crystal, space group, system, functional, remark, result
Pd3NiZn2 (010), "Cmmm, No. 65", 6.3 Å thick film, HISS, -, net magnetic moment 0.16 μB per atom
Ti2CoIrRh2, "P2/c, No. 13", -, HSEsol, -, density of states within about 0.4 eV of the Fermi level 0.484 states/eV per atom
Y2FeRu3As2P2, "C2, No. 5", -, r2SCAN, -, density 7.734 g/cm³; mean distance to the nearest neighbour 2.446 Å; lattice constant a 5.714 Å; lattice constant b 9.854 Å; lattice constant c 5.710 Å; β of the conventional cell 90.03 °
In2GaAl2As5, "Imm2, No. 44", -, HSE06, -, computed band gap 1.33 eV
MnRh3Al4, P4/mmm, -, r2SCAN, -, density of states within about 0.4 eV of the Fermi level 0.339 states/eV per atom; spin polarisation near the Fermi level 3.88 %; largest spin moment on one atom 2.733 μB
Y4RhNi (110), "C2/c, No. 15", 12.4 Å thick film, r²SCAN+rVV10, -, work function 3.36 eV
Hf3ZrC2Te2, P3m1, "neutral N interstitial, 32-atom cell", r²SCAN-L, -, density of states within about 0.4 eV of the Fermi level 0.263 states/eV per atom
ZrNbGa (100), "I4/mmm, No. 139", 9.6 Å thick film, LDA, -, work function 3.97 eV
PdIn, "Pm-3m, No. 221", "Mn at the Pd position (MnPd), 1 in every 16 substituted", LDA, -, density of states within about 0.4 eV of the Fermi level 0.404 states/eV per atom; spin polarisation near the Fermi level -12.52 %; largest spin moment on one atom 3.407 μB
KSnF3, R-3, "O substituting for F, 16.7% O", mBJ, doubtful, computed widest gap near the Fermi level 2.479 eV
HgZnCd3STe4, "P1, No. 1", -, optB88-vdW, -, computed band gap 0.44 eV
Ca2Pt2In (100), "C2/c, No. 15", 14.5 Å thick film, BEEF-vdW, -, work function 3.47 eV
TaIrGe, F-43m, -, PBEsol, -, hole mass (harmonic mean over directions) 0.650 m_e; shear modulus (Hill average) 81.52 GPa; Young's modulus (Hill average) 217.2 GPa; elastic constant C11 294.7 GPa; elastic constant C12 176.6 GPa
LaSnO, "P4/nmm, No. 129", -, HSE06, -, computed band gap 0.00 eV
WTe2, "P-6m2, No. 187", "nanosheet, 1L", r2SCAN, -, ionization potential 4.84 eV
PtAu8Ag6, "R-3, No. 148", "neutral antisite Pt on the Au sublattice (PtAu) (next to 5 Ag, 7 Au and 1 Pt), 30-atom simulation cell", r2SCAN, -, mean outward shift of the defect site's first shell of neighbours -0.022 Å; largest shift of a host atom 0.110 Å
SiN2, Pa-3, "(001) surface, 4.4 Å film", r2SCAN, -, share of 589 nm light that the free film absorbs 0.000 %; share of 193 nm light that the free film absorbs 4.774 %
Sc4RhPdGa2, "R-3m, No. 166", "W at the Sc position (WSc) (next to 4 Ga, 3 Pd and 1 Rh), 1 in every 16 substituted", r²SCAN-L, -, density of states within about 0.4 eV of the Fermi level 0.614 states/eV per atom
Ag2In, "I4_1/amd, No. 141", -, r2SCAN, -, volume 18.9 Å³ per atom
TbTlSe2, "R-3m, No. 166", -, PET-OMat-S (machine-learned potential), -, volume 29.8 Å³ per atom
CoPt8 (100), "I4/mmm, No. 139", 8.2 Å thick film, vdW-DF2, doubtful: it includes the strain energy of another functional's geometry, surface energy 1.27 J/m²
Au8Ag3 (100), "C2/m, No. 12", 8.8 Å thick film, PBEsol, -, surface energy 1.26 J/m²
Au4Ga3Sn3, "P3m1, No. 156", "neutral Au-site vacancy (VAu) (site 1 of 4), 40-atom simulation cell, with respect to the elemental phases", HSE06, doubtful: it includes the strain energy of another functional's geometry, formation energy 0.55 eV
Hf3V8Mo, "Cm, No. 8", "neutral vanadium-site vacancy (v_V) (site 2 of 4), 36-atom simulation cell, with respect to the elemental phases", PBEsol, doubtful: it relaxed to a cell whose proportions differ from the given one's by over 8%, formation energy 2.39 eV
Mg2MnIr5B2, P4/mbm, "Cu substituting for Ir (4-fold site), 1 in 20", PBEsol, not the ground state; doubtful, net spin moment of the cell 12.49 μB
SrCa2Te3, Immm, "(010) surface, 6.4 Å film", HSE06, -, computed smallest direct gap 2.842 eV
CaMg5P4, P-3m1, "neutral P vacancy (next to 3 Ca and 4 Mg), 40-atom cell, from the pure elements", PET-OMat-S (machine-learned potential), -, formation energy 3.10 eV
YScIrZn, "F-43m, No. 216", -, vdW-DF3-opt1, -, density of states within about 0.2 eV of the Fermi level 0.570 states/eV per atom; mean Fermi velocity 5.333 10⁵ m/s
infinite-layer SrCuO2, P4/mmm, "Ag substituting for Cu, 1 in 8", PBEsol, -, density of states within about 0.4 eV of the Fermi level 0.205 states/eV per atom
CsYIn2Cl6, R3, "Hg substituting for In (site 2 of 2), 1 in 6", PBEsol, -, substitution energy 1.38 eV
BaZnSi, P63/mmc, -, BEEF-vdW, -, density of states within about 0.2 eV of the Fermi level 0.283 states/eV per atom
NiAg4Al5, "Pm, No. 6", "neutral antisite Ni on the Al sublattice (NiAl) (site 1 of 5), 40-atom simulation cell", PBEsol, -, density of states within about 0.4 eV of the Fermi level 0.307 states/eV per atom